With RPBE ΔSCF on r2SCAN+rVV10 geometries, we obtain for a surface Ti atom (bonded to 3 N, and to 2 F of the adsorbate; 1.0 Å above the adsorbate-free surface's top heavy atom) beside reacted F2 (split into 2 × F (on Ti)) on TiN(111), with a full layer of NH in the places of the next N (coverage 1.08 per nm²) (remark: its lab check passed, but had no case like this; an idealized termination; other products may be lower) a ΔEB(Ti 2p3/2) relative to the substrate line of 1.37 eV.
Calculations on N₂H₄ adsorbed on the Ir(100) surface with detailed balance with unit sticking on r2SCAN+rVV10//rev-vdW-DF2 (remark: the same calculation in rev-vdW-DF2 missed its lab check on binding energies) yield a log10 of the rate constant for desorption in s⁻¹ at 200 °C of -5.4, a log10 of the rate constant for desorption in s⁻¹ at 300 °C of -1.4 and a log10 of the rate constant for desorption in s⁻¹ at 400 °C of 1.3.
With r2SCAN+rVV10, we obtain for W_n (n = 3) on an α-cristobalite SiO₂(101) slab with 4.9 surface Si-H bonds per nm² (lowest-energy geometry found, no chemical reaction with the support) (remark: this method missed its lab check; rests on an intact structure that is metastable against reacting with the surface) a cluster binding energy per atom vs. separated adatoms on the surface (positive = bound) of 2.62 eV, a ΔE for detaching one adatom to infinite separation on the surface of 4.06 eV, a ΔE per atom relative to bulk metal of 5.31 eV and an E_bind per atom, free-atom reference (positive = stable) of 3.04 eV.
Calculations on the band of the Si-Cl stretch of Cl bonded to Si (mixed with the skeletal bend at Si bonded to three Cl and two O; one mode per cell) at the reacting site after the step O-H* + SiCl4 → O-SiCl3* + HCl on hydroxylated (-111) face of monoclinic-phase HfO₂ with singly coordinated OH at 2.3 nm⁻² and bridging OH at 2.3 nm⁻² (slab model with a cell area of 1.3 nm²) with PBEsol (remark: the product may have lower forms) yield a mean bond distance of the stretching bonds of 2.118 Å.
Calculations on the reaction SiH3CH3* → CH3* + SiH3* on Ni/Si-terminated NiSi(111) precovered with 1.9 dmap per nm² (1.54 nm² cell, dmap: 1-dimethylamino-2-propoxide) with harmonic transition-state theory on rev-vdW-DF2 (remark: this method missed its lab check on clean surfaces' barriers; the layer has a lower arrangement that the search missed; a lower path, on which other bonds change too, may exist) yield a log10(k_rev/s⁻¹) at 300 °C, per site at unit coverages of -12.4 and a log10(reaction probability per collision from the gas) at 300 °C, site blocking by the layer ignored of -16.3.
With r2SCAN+rVV10//rev-vdW-DF2, we obtain for CH₃O adsorbed on Al/Ru-terminated RuAl(110) (periodic surface cell of 1.01 square nanometres) (remark: not checked against measurements; the surface itself rearranges; the slab's lower magnetic state isn't used) an adsorbate formation energy, averaged over all adsorbates at 9.9/nm², with respect to CH₄(g), H₂O(g) and H₂(g) of 0.54 eV, an adsorbate formation energy, averaged over all adsorbates at 10.9/nm², with respect to CH₄(g), H₂O(g) and H₂(g) of 0.66 eV and an adsorbate formation energy, averaged over all adsorbates at 11.8/nm², with respect to CH₄(g), H₂O(g) and H₂(g) of 0.78 eV.
Calculations on a surface Ge atom (bonded to 3 Ge, and to Cl of the adsorbate; 1.7 Å below the adsorbate-free surface's top heavy atom) beside reacted HfCl4 (split into Cl3HHfO (with OH from the slab, on O) and Cl (on Ge)) on Ge(100)-(2×1), with one OH and one H on each dimer, and every OH on the same side of the row (coverage 0.78 per nm²) with HSE06 ΔSCF on r2SCAN+rVV10 geometries (remark: its lab check passed, but had no case like this; a 3p hole stands in for the 3d one; other products may be lower) yield a Ge 3d5/2 binding energy (referenced to the vacuum level of the adsorbate-free surface, calibrated to one measured line) of 34.62 eV and a ΔEB(Ge 3d5/2) relative to the substrate line of 0.66 eV.
With r2SCAN+rVV10, we obtain for the band of the symmetric In-O stretch of OH bonded to three In (mixed with the In-O stretch of OH bonded to Hf and In; one mode per cell) at the reacting site after the step O-H* + HfCl4 → O-HfCl3* + HCl on hydroxyl-terminated bixbyite In₂O₃(111) with 3.4 bridging OH groups per square nanometer (slab model with a cell area of 1.8 nm²) (remark: the product may have lower forms) a mean bond distance of the stretching bonds of 2.281 Å and a Cartesian force constant of the bonded pair projected onto the bond axis of 2.6 eV/Å².
Calculations on the F_O-V_Al associate in rhombohedral lanthanum aluminum oxide (most stable geometry for each charge state) with HSE06 (remark: rough, as the host's stress is far from linear; not checked against measurements) yield a lowest eigenvalue of the elastic dipole tensor in charge state -2, with the Fermi level at the VBM (positive for lattice expansion) of 6.8 eV, a P2 (principal elastic dipole components ordered P1 ≤ P2 ≤ P3, positive = expansive), q = -2, EF = E_VBM of 9.8 eV and a largest principal value of the elastic dipole tensor in charge state -2 with the Fermi level at the VBM (positive for lattice expansion) of 11.0 eV.
With binary-encounter-Bethe (BEB) theory on G0W0 levels//ωB97X-D3(BJ), we obtain for gaseous Nb(NtBu)F (name: (tert-butylimido)fluoroniobium) (remark: not checked against measurements) a maximum of the total ionization cross section σ_ion(E) for electron collisions of 20.9 Å² and a position of the maximum in the electron ionisation cross-section of 74 eV.
Calculations on antipolar orthorhombic Pbca Hf₀.₅Zr₀.₅O₂ with a lithium cation fraction of 6.25% and a compensating oxygen-vacancy concentration of 4.69% of O sites (fully relaxed, single Hf₁₅Zr₁₅Li₂O₆₁ SQS) with r2SCAN+rVV10 yield an average volume per cation of 33.30 Å^3.
With HISS + transition-state theory with a kT/h prefactor, we obtain for a normal C-C bond near the interface between SiO₂ and the polar faces of 4H-SiC (model 4) (1.1 Å into the 4H-SiC from interface 1, the Si face, (0001), of 4H-SiC against SiO2, total charge 0, reaction: C-C + H2O → C-OH + H-C) (remark: one path at one site in one model; not checked against measurements) a log10 of the forward rate constant (s⁻¹) from the ZPE-corrected barrier at 125 °C of -30.4, a log10 of the forward rate constant (s⁻¹) from the ZPE-corrected barrier at 400 °C of -12.5, a zero-point-corrected log10 of the reverse reaction rate in s⁻¹ at 125 °C of -17.7 and a zero-point-corrected log10 of the reverse reaction rate in s⁻¹ at 400 °C of -4.9.
Calculations on sphalerite-type GaN with Zn and W occupying 37.5% and 12.5% of the cation sublattice, respectively (fully relaxed, single Ga₂₄Zn₁₈W₆N₄₈ SQS) with r2SCAN+rVV10 yield an effective coordination number of gallium of 3.8, an average bond length of Ga of 1.938 Å, an effective coordination number of zinc of 3.6, an average bond length of Zn of 2.008 Å, an effective coordination number of tungsten of 3.9 and an average bond length of W of 1.870 Å.
Calculations on interstitial Al in MgO (space group Fm-3m) (charge +1, no free-carrier scattering, 1e20 defects/cm³) with HSE06 (partly with r2SCAN force constants) + T-matrix and Boltzmann transport (remark: the same calculation in r2SCAN missed its lab check on dopants that give free carriers; the defect's scattering is probably a little low) yield a phonon thermal conductivity degradation (T = 300 K) of 45 % and an increase in thermal resistivity at 300 K of 15 m K/kW.
With harmonic transition-state theory on rev-vdW-DF2, we obtain for the reaction Ni(tmeda)(C2H5)Cl* + H* → Ni(tmeda)Cl* + C2H6* on Al-terminated Ni2Al3(10-11) (tmeda: tetramethylethylenediamine) (remark: this method missed its lab check on barriers; a bond is so stretched that an adsorbate may be little more than its pieces; a pose with a barely broken bond is lower) a log10 of the forward rate coefficient in s⁻¹ per surface site at 200 °C, for unit coverages of the reactants of -2.1, a log10 of the forward rate coefficient in s⁻¹ per surface site at 300 °C, for unit coverages of the reactants of 0.7 and a log10 of the forward rate coefficient in s⁻¹ per surface site at 400 °C, for unit coverages of the reactants of 2.6.
Calculations on a missing oxygen atom with 2 added hydrogen atoms near the interface of HfO₂/SiO₂ on Si₀.₇₅Ge₀.₂₅(001) strained to the lattice of Si (2.8 Å inside the amorphous SiO₂ layer, measured from interface 1 with the upper (001) face of Si₀.₇₅Ge₀.₂₅) with HSE06 (remark: one site in one model) yield a net spin polarization N↑ − N↓ in charge state 0 of 0.00 μ_B.
Calculations on solid Lu(C5H4SiMe3)3 (C5H4SiMe3 has SMILES C[Si](C)(C)c1cc[cH-]c1) (molecular solid, SG Pbca, 8 f.u./cell) with PBE0-D4//rev-vdW-DF2 (remark: the same calculation in rev-vdW-DF2 missed its lab check on differences between like compounds) yield a sublimation energy at 0 K without ZPE of 128.1 kJ/mol, an approximate solid-to-gas enthalpy change at 298 K (static energy change − 2RT) of 123.1 kJ/mol and a van der Waals (D4) contribution to the static-lattice sublimation energy of 155.0 kJ/mol.
Calculations on the reaction Hf(CH3)2Cp2* → Hf(CH3)2(Cp)* + (Cp)* on Hf/N-terminated HfN(100) with r2SCAN+rVV10//rev-vdW-DF2 (remark: the same calculation in rev-vdW-DF2 missed its lab check; an adsorbed state has a lower form, perhaps behind a barrier; the saddle is mainly another motion than the bond's breaking) yield an activation energy from the adsorbed reactant of 0.86 eV.
Calculations on BeO (space group P63mc) (wurtzite structure, in shear on (10-10) along [-12-10], other stresses relaxed) with r2SCAN yield a true shear stress τ at γ = 21% of 26.4 GPa, a true shear stress τ at γ = 24.5% of 28.1 GPa, a true shear stress τ at γ = 28% of 29.0 GPa, a true shear stress τ at γ = 31.5% of 29.1 GPa and a true shear stress τ at γ = 35% of 28.3 GPa.
With r2SCAN, we obtain for an In atom (neighbours O at 2.03, 2.07, 2.20 and 2.21 Å; H at 1.86 Å; nearest metal Ga at 3.10 Å; 1.86 Å from the defect) at interstitial H (charge -1; as H on metal; nearest metals In at 1.9 Å, In at 2.2 Å, In at 2.7 Å, In at 2.8 Å and Ga at 2.9 Å) in amorphous mixed oxide of indium, gallium and zinc in the atomic proportions 3:2:1 (remark: not checked against measurements; a learned potential made the glass; usually not the lowest form at this charge; without the cell's charged background, about 0.2 eV higher per unit of positive charge; with the core hole its sign may differ) an In 1s BE shift (initial state only) vs. mean In BE of the defect-free film of 0.00 eV and an In 1s binding energy shift in the initial-state approximation, relative to the same atom without the defect of -0.18 eV.
With r2SCAN, we obtain for an added O atom (bonded to 2 Hf at 2.10 to 2.29 Å and 3 Mo at 2.19 to 2.27 Å; 1.5 Å outside the electrode's outer plane) at interstitial O (1.5 Å outside the electrode's outer plane) in a stack of monoclinic HfO2(010) between Mo(110) electrodes (remark: one small model of the interface) a ground-state QTAIM charge of O of -1.35 e.
With r2SCAN on r2SCAN+rVV10 geometries, we obtain for an O atom (bonded to O and 3 Zr of the surface) of adsorbed atomic O on OH-terminated m-ZrO₂(-111) (4.5 bridging OH nm⁻²) (areal coverage of 0.75 per square nanometer) (remark: a bond of the surface opens) a ground-state QTAIM charge of O of -0.74 e.
Calculations on the aqueous reaction in which F⁻ breaks the Ge-Ge bond of the Ge model cluster Ge(GeH₃)(OH)₂-GeH₃ (4 extra explicit H2O, [etchant] = 1 M, associative pathway) with ωB97M-V/SMD//B3LYP-D4 (remark: this method missed its lab check) yield a ΔE_elec of the reactant complex vs. separated reactants of -51.3 kJ/mol, a ΔE_elec of TS1 (Ge-F formation) vs. separated reactants of -28.7 kJ/mol, a ΔE_elec of the first intermediate (adduct) vs. separated reactants of -35.7 kJ/mol, an electronic energy at the second saddle point (breaking Ge···Ge bond) with the separated reactants taken as zero of 31.1 kJ/mol, an INT2 electronic energy relative to infinitely separated reactants (bond broken, new substituent on the central atom) of 28.0 kJ/mol and an electronic energy ΔE of the third TS (transfer of H) measured from the isolated reactants of 60.3 kJ/mol.
With ωB97M-V//ωB97X-D3(BJ), we obtain for the reactant complex of the gas-phase reaction Ru(C2H5)Cp(CO)2 + SiCl(OSiH3)3 → Ru(C2H5)Cl(CO)2 + Si(OSiH3)3(cyclo[CHCHCHCHCH]) (singlet; second reactant: a molecular model of a chloride; surface modeled: silica) (remark: not checked against measurements) a H(298 K) − ΣH(free reactants, 298 K) of -24.0 kJ/mol.